| Crystal | Space group | Functional | Magnetization M [μ_B/atom] |
|---|---|---|---|
| AgScHf2O6 | C2/m | DFT-r2SCAN | 0.0 |